Calculations on a surface Ta atom (bonded to 5 N, and to N of the adsorbate; 0.7 Å below the adsorbate-free surface's top heavy atom) beside intact adsorbed trisilylamine on bare cubic TaN(100), distorted (coverage 0.65 per nm²) with r2SCAN ΔSCF on r2SCAN+rVV10 geometries (remark: its lab check passed, but had no case like this; the thin slab distorts; the surface is metastable, as it has a lower form; the slab is probably too thin, so it may be 0.4 eV off; at best metastable, as a reacted form is lower; a bond of the surface opens) yield a core-level Ta 4f7/2 binding-energy shift (relative to the substrate's own line) of -0.25 eV, an initial-state part of the Ta 4f7/2 shift (relative to the substrate's own line) of -0.40 eV and a final-state (screening) part of the Ta 4f7/2 shift (relative to the substrate's own line) of 0.15 eV.